We ran HSE06 (partly with r²SCAN force constants) + T-matrix and Boltzmann transport on the point defect Ga_C in 4H-SiC (4H phase, 1×10²⁰ cm⁻³ defects on C h sites, charge state -1, without free-carrier scattering, orientationally averaged) (remark: the same calculation in r2SCAN missed its lab check on dopants that give free carriers; the defect's scattering is probably a little low) and found that its lattice thermal conductivity at 300 K (with only the defect's force-constant change) is 284 W/(m K).